First-principles data

crystal & method & remark & result \\
\hline
W₀.₇₅Mo₀.₂₅Se₂/MoSSe vdW heterojunction & r2SCAN+rVV10 & - & interlayer adhesion energy 17.5 meV/Å^2; vdW gap width 3.54 Å; interface dipole energy 0.00800 eV \\
Cmc21 SrBi2Ta2O9(100) on Fd-3m Si(100) & r2SCAN+rVV10 with HSE06 band edges & - & valence band offset of SrBi₂Ta₂O₉ with respect to Si -2.01 eV; conduction band offset of SrBi₂Ta₂O₉ with respect to Si 0.611 eV \\
WSi2N4 on PtSSe & r2SCAN+rVV10 & - & interlayer adhesion energy 17.5 meV/Å^2; vdW gap width 3.40 Å; interface dipole energy -0.164 eV \\
cubic Li₂Te(111)/hexagonal WSe₂(0001) heterointerface & r2SCAN+rVV10 with HSE06 band edges & - & valence band offset of Li₂Te with respect to WSe₂ 0.810 eV; conduction band offset of Li₂Te with respect to WSe₂ 2.31 eV \\
InOCl/SnS vdW heterojunction & r2SCAN+rVV10 with HSE06 band edges & - & conduction band offset of InOCl with respect to SnS -1.45 eV \\
P63/mmc Tc(10-11) on Cmcm ZrSi(111), fit 2 & r2SCAN+rVV10 & - & ideal work of separation (W_sep) 4.39 J/m^2; minimum atom–atom distance between film and substrate 2.42 Å; work function of Tc minus that of ZrSi 0.626 eV \\
Au(001) on SrHfO3(001) (orthorhombic perovskite structure) & r2SCAN+rVV10 with HSE06 band edges & - & n-SBH 2.79 eV \\
V₃Si/Cd₂SeTe(110) Schottky junction & r2SCAN with HSE06 band edges & this method failed a lab check: a barrier's change between two contacts on one III–V crystal; this method failed a lab check: a barrier's change between two nitrides or other such compounds on Si or Ge & n-SBH -0.349 eV; p-SBH 1.45 eV \\
Cmcm ZrGe2(010) on P-3m1 HfS2(0001) & r2SCAN+rVV10 & this method failed a lab check: work of separation & ideal work of separation (W_sep) 1.25 J/m^2 \\
Fm-3m Pd(100) on Imma Zn2SnO4(001) [spinel (100)] & r2SCAN+rVV10 & this method failed a lab check: work of separation & ideal work of separation (W_sep) 1.78 J/m^2 \\
orthorhombic W₂C(111) covered by orthorhombic TiGe₂(111) & r2SCAN+rVV10 & - & ideal work of separation (W_sep) 3.43 J/m^2; minimum atom–atom distance between film and substrate 2.55 Å; work function of TiGe₂ minus that of W₂C 0.0702 eV \\
tetragonal NiF₂(110) covered by cubic Na(110) & r2SCAN+rVV10 & this method failed a lab check: work of separation & ideal work of separation (W_sep) 1.36 J/m^2 \\